First-principles data

With PET-OMat-S (machine-learned potential), we obtain for tetragonal BaAg<sub>2</sub>P<sub>2</sub> in I4/mmm (remark: without LO-TO splitting) a highest optical phonon frequency at Γ of 327 1/cm.
Calculations on orthorhombic MoRh in Amm2 with MACE-MPA-0 (machine-learned potential) yield a cell volume per atom of 14.9 Å^3/atom.
With PET-OMAD-S (machine-learned potential), we obtain for monoclinic Hf<sub>2</sub>CoNi<sub>3</sub>Si<sub>4</sub> in Cm a cell volume per atom of 13.2 Å^3/atom.
Calculations on monoclinic MoWCo<sub>3</sub> in Cc with BLYP (remark: doubtful: it includes the strain energy of another functional's geometry) yield a formation enthalpy of 0.13 eV per atom.